{"formula": "intermetallic CoCu", "sg": "No. 123", "xc": "EAM (force field)", "remark": "doubtful: the cell and its end members may not have kept one structure", "energy of mixing from Co and Cu in the Fm-3m structure [meV/atom]": 27.74}